Simulation summary

formula  symmetry  case  functional  remark  surface formation energy with respect to the bulk and H2 molecules [J m⁻²]
hexagonal-diamond Ge  P63/mmc  (10-11) surface, 7.7 Å film, hydrogen-capped  LDA  doubtful: it includes the strain energy of another functional's geometry  0.360
wurtzite SiC  -  (10-10) slab, 5.4 Å thick hydrogen-passivated film  r²SCAN  doubtful: it includes the strain energy of another functional's geometry  -0.003
zinc-blende SiGe  F-43m  (110) surface, 9.8 Å film, hydrogen-capped  r2SCAN+rVV10  doubtful: it includes the strain energy of another functional's geometry  0.351